Computed values

formula, space group, theory, remark, ΔH_mix relative to ZrGe2 (P6222) and TaGe2 (P6222) [meV per atom]
ZrTa2Ge6, C222, optB86b-vdW, doubtful: it includes the strain energy of another functional's geometry, -14.59